First-principles data

1. Ti-Ta compound Ti2Ta (I4/mmm, #139): LDA magnetic moment 0.00 μB/atom
2. zirconium niobium vanadium oxide ZrNb2V2O6 (Cmcm, #63): r2SCAN+U shear modulus 127 GPa, Young's modulus 312 GPa